Simulation summary

S₄VW in P-6m2, bromine on the sulfur site (Br(S)) (next to 3 V), Br doping level: 6.25%
functional: DFT-PBE
DOS within ~0.4 eV of E_F: 0.312 states/eV per atom

N₃Nb₂Ta in Cm, sulfur on the nitrogen site (S(N)) (next to 3 Nb and 3 Ta), 1 out of 18
functional: DFT-PBEsol
DOS within ~0.4 eV of E_F: 0.093 states/eV per atom

C₅Mo₂Ta₃ in Immm
functional: DFT-PBE
DOS within ~0.4 eV of E_F: 0.458 states/eV per atom

Al₃Cu₂Ir in Cmmm, neutral copper on the aluminum site (Cu(Al)) (8-fold site), 24-atom supercell
functional: DFT (LDA)
DOS within ~0.4 eV of E_F: 0.245 states/eV per atom

BInSc₃ in R-3m, carbon on the boron site (C(B)), 1 out of 7
functional: DFT (LDA)
remark: doubtful
DOS within ~0.4 eV of E_F: 0.781 states/eV per atom

Al₃Rh in Pm-3m, neutral aluminum on the rhodium site (Al(Rh)), 32-atom supercell
functional: DFT-PBEsol
DOS within ~0.4 eV of E_F: 0.326 states/eV per atom

Ni4AgCuSb2 in P4/mmm
functional: DFT (LDA)
DOS within ~0.4 eV of E_F: 0.549 states/eV per atom

CN₂Nb₂W in P3m1
functional: DFT-PBE
DOS within ~0.4 eV of E_F: 0.175 states/eV per atom

NbO₄V in P-42₁m, neutral vanadium vacancy (Vac(V)), 24-atom supercell
functional: DFT-PBEsol
DOS within ~0.4 eV of E_F: 0.273 states/eV per atom
degree of spin polarisation around E_F: 78.28 %
total magnetic moment per cell: 2.999 Bohr magnetons
largest local magnetic moment (spin contribution): 1.213 Bohr magnetons

Co2Ir2C in P4/mmm
functional: PW91
DOS within ~0.4 eV of E_F: 1.318 states/eV per atom
degree of spin polarisation around E_F: -29.32 %
largest local magnetic moment (spin contribution): 1.508 Bohr magnetons

CdLi₂Pd in Fm-3m, indium on the cadmium site (In(Cd)), In doping level: 12.5%
functional: DFT-r2SCAN
remark: doubtful
DOS within ~0.4 eV of E_F: 0.308 states/eV per atom

ordered Hf₀.₂₅Zr₀.₂₅Ti₀.₅N in P-1, bismuth on the titanium site (Bi(Ti)), 1 out of 8
functional: DFT (LDA)
DOS within ~0.4 eV of E_F: 0.375 states/eV per atom

B₂FeNi in I-4m2, neutral iron vacancy (V(Fe)), 32-atom supercell
functional: DFT-PBEsol
DOS within ~0.4 eV of E_F: 0.491 states/eV per atom
degree of spin polarisation around E_F: -23.54 %
total magnetic moment per cell: 5.293 Bohr magnetons
largest local magnetic moment (spin contribution): 0.900 Bohr magnetons

Ge₂IrPt (100) in Pmn2₁, 3.7-Å-thick slab
functional: DFT (LDA)
DOS within ~0.4 eV of E_F: 0.655 states/eV per atom

Ti6Ir7Al16 in Fm-3m
functional: DFT-PBE
remark: doubtful
DOS within ~0.4 eV of E_F: 0.468 states/eV per atom

Au₄KSn₂ in I4/mcm
functional: r2SCAN+rVV10
DOS within ~0.4 eV of E_F: 0.331 states/eV per atom

CaCu5-type Cu₅La in P6/mmm
functional: SCAN
DOS within ~0.4 eV of E_F: 0.581 states/eV per atom

LaAuSn in P63mc, Li substituting for Au, under +1.2% of biaxial strain in the (0001) plane, 16.7% Li
functional: DFT-PBE
DOS within ~0.4 eV of E_F: 0.239 states/eV per atom

NW in P6₃mc, neutral nitrogen vacancy (V(N)), 36-atom supercell
functional: r2SCAN+rVV10
DOS within ~0.4 eV of E_F: 0.649 states/eV per atom

Ni5Zn2Al3 in P4/mmm, Fe substituting for Ni (next to 8 Zn), 10% Fe
functional: DFT (LDA)
DOS within ~0.4 eV of E_F: 0.551 states/eV per atom
degree of spin polarisation around E_F: -14.46 %
total magnetic moment per cell: 1.767 Bohr magnetons
largest local magnetic moment (spin contribution): 2.124 Bohr magnetons

Zr2AlN in P63/mmc
functional: PBE+SOC
DOS within ~0.4 eV of E_F: 0.381 states/eV per atom

AgCa in Cmcm, gallium on the silver site (Ga(Ag)), 1 out of 12
functional: DFT-r2SCAN
DOS within ~0.4 eV of E_F: 0.560 states/eV per atom

CGe₇ in P-3m1, boron on the carbon site (B(C)), B doping level: 16.7%
functional: LAK
DOS within ~0.4 eV of E_F: 0.082 states/eV per atom

HfMoN₂Ti₂ in C2
functional: optB88-vdW
DOS within ~0.4 eV of E_F: 0.612 states/eV per atom